Task: estimate the r²SCAN result for tetragonal WGa8 [I4/mmm, No. 139].
Answer: ΔEf 0.23 eV atom⁻¹